First-principles data

PBEsol predicts that the point defect O_i[0] in monoclinic Nb2PtSe6 in C2/m (27-atom host supercell) has an electronic density of states near the Fermi level (within about 0.4 eV) of 0.243 states/eV per atom.

r2SCAN+D3(BJ)-ATM gives rhombohedral Ti3Zr2C5 in R-3m an electronic density of states near the Fermi level (within about 0.4 eV) of 0.143 states/eV per atom.

HSE03 gives tetragonal VTi in P4/nmm an electronic density of states near the Fermi level (within about 0.4 eV) of 1.107 states/eV per atom.

SOGGA predicts that Cu2Ni3Ge2 in R-3m has an electronic density of states near the Fermi level (within about 0.4 eV) of 0.468 states/eV per atom.

r²SCAN gives the point defect Sc_La in tetragonal Co3RhLa2As4 in P-4m2 (25% Sc doping) an electronic density of states near the Fermi level (within about 0.4 eV) of 0.519 states/eV per atom, an electron spin polarization in an energy window around EF of 0.28 %, a total spin moment per cell of 2.292 μB and a maximum spin magnetic moment on a single atom of 1.349 μB.

LDA gives the point defect Cd_In in monoclinic Ga2In2Mg7 in C2/m (on 1 of 6 sublattice sites) an electronic density of states near the Fermi level (within about 0.4 eV) of 0.352 states/eV per atom.

HSE06 gives La4SbSe2S in Imma an electronic density of states near the Fermi level (within about 0.4 eV) of 0.398 states/eV per atom.

HSE06 predicts that a neutral Au vacancy in TiAu2Sn in P4/mmm (32-atom cell) has an electronic density of states near the Fermi level (within about 0.4 eV) of 0.542 states/eV per atom.

r2SCAN+SOC predicts that Zr substituting for Pt in orthorhombic PtSi in Pnma (1 in 16) has an electronic density of states near the Fermi level (within about 0.4 eV) of 0.285 states/eV per atom.

PBEsol gives Y substituting for Ti in B2 TiRu in Pm-3m (1 in 16) an electronic density of states near the Fermi level (within about 0.4 eV) of 0.300 states/eV per atom.

rMGGAC predicts that the point defect Ba_K in a sheet of OsKOBr4 (on 1 of 4 sublattice sites) has an electronic density of states near the Fermi level (within about 0.4 eV) of 0.396 states/eV per atom, an electron spin polarization in an energy window around EF of -7.39 % and a maximum spin magnetic moment on a single atom of 0.211 μB.

rev-vdW-DF2 gives the point defect Pb_Ti in tetragonal Al3TiN4 in I4/mmm (20% Pb doping) an electronic density of states near the Fermi level (within about 0.4 eV) of 0.294 states/eV per atom.

HSE06 predicts that hexagonal RuWHfC in P-6m2 has an electronic density of states near the Fermi level (within about 0.4 eV) of 0.402 states/eV per atom.

HSE12s gives trigonal Zn2Ni3Hf in P-3m1 an electronic density of states near the Fermi level (within about 0.4 eV) of 0.433 states/eV per atom.

WC predicts that tetragonal Ni4Pt5Co in P4/mmm has an electronic density of states near the Fermi level (within about 0.4 eV) of 1.423 states/eV per atom, an electron spin polarization in an energy window around EF of -33.76 % and a maximum spin magnetic moment on a single atom of 1.911 μB.

PBEsol gives Au8CdInSb6 in Immm an electronic density of states near the Fermi level (within about 0.4 eV) of 0.436 states/eV per atom and an E_mix (ref. Au4InSb3 and Au4CdSb3, both Cmmm) of -1.110 meV atom⁻¹.

PBEsol gives the point defect Ga_Si (site 2 of 3) in trigonal WHf2Si3C6 in P3m1 (on 1 of 9 sublattice sites) an electronic density of states near the Fermi level (within about 0.4 eV) of 0.211 states/eV per atom.

PBEsol+SOC gives calcite-type TiBO3 an electronic density of states near the Fermi level (within about 0.4 eV) of 0.523 states/eV per atom, a maximum spin magnetic moment on a single atom of 0.905 μB and a maximum absolute m_orb over all atomic sites of 0.047 μB.

PBEsol predicts that a neutral Nb vacancy in NbVF6 in Fm-3m (32-atom cell) (remark: not the ground state) has an electronic density of states near the Fermi level (within about 0.4 eV) of 0.648 states/eV per atom, an electron spin polarization in an energy window around EF of 17.55 %, a total spin moment per cell of 7.168 μB and a maximum spin magnetic moment on a single atom of 2.025 μB.

r2SCAN+SOC gives the point defect V_Ta[0] (next to 4 Mo and 10 Ta) in tetragonal MoTa3 in P4/nmm (32-atom host supercell) an electronic density of states near the Fermi level (within about 0.4 eV) of 1.079 states/eV per atom.

r²SCAN gives a neutral Ta vacancy (site 3 of 3) in Ta3Mo2Cr3N4 in P4mm (48-atom cell) (remark: doubtful) an electronic density of states near the Fermi level (within about 0.4 eV) of 0.353 states/eV per atom, an electron spin polarization in an energy window around EF of -4.43 %, a total spin moment per cell of 7.735 μB and a maximum spin magnetic moment on a single atom of 2.255 μB.

HSE06 predicts that MoCuAl4 in P4/mmm has an electronic density of states near the Fermi level (within about 0.4 eV) of 0.398 states/eV per atom.

PBEsol predicts that the point defect V_Ge[0] (site 2 of 11) in monoclinic SnGe11 in Pm (24-atom host supercell) (remark: doubtful: a label or description may not fit the structure that was computed) has an electronic density of states near the Fermi level (within about 0.4 eV) of 0.221 states/eV per atom.

r²SCAN gives the point defect V_Ca[0] (next to 8 Ca and 6 Sr) in tetragonal Ca4Sr3 in I4/mmm (35-atom host supercell) an electronic density of states near the Fermi level (within about 0.4 eV) of 1.328 states/eV per atom.

HSE06 gives the point defect Se_S (4-fold site) in orthorhombic Co2BaS3 in Cmcm (on 1 of 12 sublattice sites) (remark: doubtful: the run may have ended in a false, metastable or unconverged electronic or spin state) an electronic density of states near the Fermi level (within about 0.4 eV) of 0.043 states/eV per atom and an electron spin polarization in an energy window around EF of 17.18 %.

HISS predicts that orthorhombic FeRu5Sc6 in Immm has an electronic density of states near the Fermi level (within about 0.4 eV) of 0.399 states/eV per atom, an electron spin polarization in an energy window around EF of -3.50 % and a maximum spin magnetic moment on a single atom of 3.124 μB.

HISS gives orthorhombic Zn2Ag2Ba in Fmmm an electronic density of states near the Fermi level (within about 0.4 eV) of 0.399 states/eV per atom.

r2SCAN-L gives a neutral Rh vacancy (next to 12 Rh) in WRh7 in Fm-3m (32-atom cell) an electronic density of states near the Fermi level (within about 0.4 eV) of 1.147 states/eV per atom.

BLYP predicts that tetragonal AuCuBa2O4 in P4/mmm has an electronic density of states near the Fermi level (within about 0.4 eV) of 0.734 states/eV per atom and a maximum spin magnetic moment on a single atom of 0.000 μB.

HSE06 gives Pd substituting for Pt (next to 6 Cu, 2 In and 4 Pt) in Pt3Cu2In in C2/m (1 in 18) an electronic density of states near the Fermi level (within about 0.4 eV) of 0.260 states/eV per atom.

r²SCAN predicts that CuAu-type IrNb has an electronic density of states near the Fermi level (within about 0.4 eV) of 0.787 states/eV per atom.

r²SCAN predicts that monoclinic Si5C in P2/m has an electronic density of states near the Fermi level (within about 0.4 eV) of 0.084 states/eV per atom.